crystal; case; functional; remark; In 3d core-level binding energy shift relative to the In average in the defect-free film [eV]
amorphous In-Ga mixed oxide with a molar In-to-Ga ratio of 3:1; "In atom (neighbours O at 2.05, 2.08, 2.11, 2.12 and 2.24 Å; nearest metal Ga at 3.15 Å), defect-free, quenched sample 7"; HSE06 ΔSCF on r2SCAN geometries; "not checked against measurements; a learned potential made the glass"; -0.17